Calculated properties

crystal, symmetry, system, method, remark, result
AgTaO3, Pm-3m, -, MACE-MPA-0 (machine-learned potential), -, formation enthalpy -2.14 eV/atom
Cd2PCl, -, "nanosheet, two stacked monolayers, same orientation, cadmium over hollow sites", PBE+D3(BJ), doubtful, E_vac − E_F 4.55 eV
FeCoB2, Pmn2_1, -, RPBE, doubtful: it includes the strain energy of another functional's geometry, formation enthalpy -0.31 eV/atom
SnSi3, Pmn21, -, DFT-HSE06, -, calculated band gap 0.75 eV